r2SCAN on HSE06 geometries run on 4H-SiC (P63mc), Be replacing Si, 4H polytype, charge -1, spin 1/2, on the hexagonal site of Si, about Cs symmetry, nucleus: Si with 4 C at 1.85 to 1.90 Å, 1.85 Å from the atom with the most spin, mean of 2 alike (remark: the isotropic part lacks core polarization) finished: isotropic ²⁹Si hyperfine coupling a = 25.7 MHz, axial ²⁹Si hyperfine coupling b (A∥ = a + 2b) = 0.75 MHz